Simulation summary

the gas-phase reaction BiPh3 → BiPh2 + Ph was studied in r2SCAN-D4//PBE0-D3(BJ) (remark: not checked against measurements), where its bond dissociation enthalpy, ΔH_298 equals 230.3 kJ/mol.
Within CCSD(T)//PBE0-D3(BJ), the gas-phase reaction Ti(SiH3)(OMe)3 → Ti(OMe)3 + SiH3 (remark: not checked against measurements) is found to have a bond dissociation enthalpy, ΔH_298 of 208.8 kJ/mol.
Within ωB97M-V//PBE0-D3(BJ), the gas-phase reaction WF6(NMe3) → WF6 + NMe3 (remark: this method missed its lab check) is found to have a bond dissociation enthalpy, ΔH_298 of 47.3 kJ/mol, a reaction free energy at 298 K and 1 bar of -5 kJ/mol, a reaction free energy at 500 K and 1 bar of -41 kJ/mol and a reaction free energy at 700 K and 1 bar of -76 kJ/mol.
Within ωB97M-V//PBE0-D3(BJ), the gas-phase reaction PtCl2(cod) → PtCl(cod) + Cl (cod: 1,5-cyclooctadiene) (remark: not checked against measurements) is found to have a bond dissociation enthalpy, ΔH_298 of 352.5 kJ/mol, a reaction free energy at 298 K and 1 bar of 306 kJ/mol, a reaction free energy at 500 K and 1 bar of 275 kJ/mol and a reaction free energy at 700 K and 1 bar of 243 kJ/mol.